Computed values

1. SrSnV2O8 (C2/c, monoclinic), F_O, Wyckoff position 8f (0.04, 0.28, 0.09): r2SCAN with HSE06 band edges emission bandwidth at 300 K for hole capture by a center of charge 0 0.73 eV
2. Tl2InBr5 (I4mm): r2SCAN+rVV10 ΔE_hull 76 meV atom⁻¹, atomisation energy per atom 2.77 eV/atom, ρ_calc 5.23 g/cm^3, heat of formation with spin-orbit effects included -0.874 eV/atom
3. Sr3Ga2As4 (C2/c, monoclinic), (10-1) surface plane, top layer Ga, then As, from the bulk band edges: r2SCAN+rVV10 E_vac − E_VBM 3.66 eV
4. Ni3Si2O5(OH)4 (P31m): r2SCAN+U+rVV10 calculated band gap 3.31 eV
5. monoclinic HfO2 (P21/c), Ba on Hf's site: HSE06 (remark: the host may rearrange around Ba_Hf(0)) metastable transition level ε(0/-) measured from the VBM 1.62 eV, metastable transition level ε(0/-) measured down from the CBM 4.06 eV
6. C (carbon) (Fd-3m, cubic), Al_C–P_C complex: HSE06 (remark: shallow levels aren't counted) q_max (most positive stable charge) 2 e, lowest stable q -2 e
7. In7AlP8 (F-43m), P on In's site, site 4a at 0 0 0: r2SCAN+rVV10 with HSE06 band edges (remark: further charges may be stable) N_unpaired (q = +2) 0.00, N_unpaired (q = +1) 1, N_unpaired (q = 0) 0.00
8. 2H-moly disulfide, Va_S: DD-RSH-CAM emission bandwidth at 300 K for hole capture by a center of charge -1 0.18 eV
9. laurionite-type barium hydroxide iodide, (101) surface plane, top layer I, then H: r2SCAN+rVV10 position of filled surface states above the valence band edge 0.53 eV, isotropic part of the surface stress tensor (positive for tension) 0.3 N/m
10. Al2GeSe (I-42d), V on Al's site, in the growth that favours it most: r2SCAN with HSE06 band edges formation energy with the Fermi level at midgap 2.39 eV
11. Ba2TiSi2O8 (P4bm, tetragonal), Va_O, at (0, 0, 0.78) on Wyckoff site 2a, growth optimized to form this defect: r2SCAN with HSE06 band edges (remark: further charges may be stable) ΔE_f(q = +2) with the Fermi energy at the VBM -7.52 eV, ΔE_f(q = +1) with the Fermi energy at the VBM -3.56 eV, ΔE_f(q = 0) with the Fermi energy at the VBM 1.33 eV
12. Mg2Cd3Se5 (I-4m2, tetragonal): r2SCAN+rVV10 with HSE06 band edges p-type pinning energy E_pin(p) − E_VBM 0.06 eV, n-type pinning energy below the conduction band minimum -0.56 eV
13. W4PCl11 (P1, triclinic): r2SCAN+U+rVV10 interlayer d-spacing of the bulk 6.42 Å, closest atomic contact between neighboring layers 3.47 Å
14. Tl2CeP2S7 (P21/c, monoclinic), (10-2) surface plane, top layer Tl, then S: r2SCAN+rVV10 E_vac − E_HOMO of the slab 4.57 eV, isotropic part of the surface stress tensor (positive for tension) 0.2 N/m
15. ScAl3 (R-3m), neutral Sc vacancy, site 3a at 0 0 0, Sc-rich: r2SCAN unrelaxed defect formation energy 2.55 eV, net moment change 0.0 μ_B
16. baddeleyite (zirconium(IV) oxide), La_Zr–F_i complex: PBE0 (remark: the host may rearrange around La_Zr–F_i(0)) transition level ε(0/2-) measured from the VBM 2.37 eV
17. BaNbSbO6 (P-31c), O vacancy: HSE06 (remark: further charges may be stable) transition level ε(2+/0) measured from the VBM 2.54 eV, transition level ε(2+/0) measured down from the CBM 1.66 eV
18. Ti4TaC4 (I4/m, tetragonal), (110) surface plane, top layer half a plane of Ta, then TiC: r2SCAN isotropic part of the surface stress tensor (positive for tension) 1.1 N/m
19. K2AgSb3O9 (Pn-3, cubic), Va_K: r2SCAN with HSE06 band edges (remark: further charges may be stable) zero-phonon energy for electron capture at a centre of charge 0 1.66 eV, reorganization energy for electron capture by the q = 0 defect 0.95 eV, mean phonon energy E_ph for capture of an electron by the 0 charge state 53 meV, lower limit of the Huang-Rhys parameter for electron capture at q = 0 17.9, configuration-coordinate crossing-point barrier for electron capture by the 0 charge state 0.13 eV, photoluminescence peak energy for radiative recombination of a conduction-band electron with the defect in charge state 0 0.71 eV
20. YbHgPb (P63/mmc, hexagonal), (11-20) surface plane, top layer YbHgPb, then YbHgPb: r2SCAN Yb surface-atom displacement along the outward normal, referenced to the slab center -0.17 Å, Hg surface-atom displacement along the outward normal, referenced to the slab center 0.40 Å, Pb surface-atom displacement along the outward normal, referenced to the slab center 0.16 Å
21. SrB2S4 (P21/c), S vacancy, site 4e at 0.37 0.6 0.83: HSE06 (remark: further charges may be stable) transition level ε(2+/0) measured from the VBM 1.66 eV, transition level ε(2+/0) measured down from the CBM 2.17 eV, transition level ε(0/-) measured from the VBM 2.46 eV, transition level ε(0/-) measured down from the CBM 1.37 eV, transition level ε(-/2-) measured from the VBM 3.53 eV, transition level ε(-/2-) measured down from the CBM 0.29 eV
22. Ge7Si25 (P1, triclinic): r2SCAN with HSE06 band edges (remark: only lower bounds) p-type pinning energy E_pin(p) − E_VBM -1.49 eV, n-type pinning energy below the conduction band minimum -0.91 eV
23. Cu6TaNbS8 (P-4m2, tetragonal), (001) surface plane, top layer half a plane of Cu, then 4 S: r2SCAN surface energy γ̄ (mean of top and bottom surfaces) 0.50 J/m2, bulk CBM minus lowest unoccupied surface-state energy 0.27 eV, isotropic part of the mean tensile surface stress -0.1 N/m
24. SrSi7P10 (P1, triclinic): r2SCAN V/N 20.4 Å³ per atom